First-principles data

Task: estimate the LDA result for Bi<sub>3</sub>CuO<sub>6</sub> (P2/m) (remark: doubtful: it includes the strain energy of another functional's geometry).
Answer: formation energy from the elements -1.3 eV per atom

Task: estimate the rSCAN result for AgAl<sub>4</sub> (P-6m2).
Answer: DOS within ~0.2 eV of E<sub>F</sub> 0.366 states/eV per atom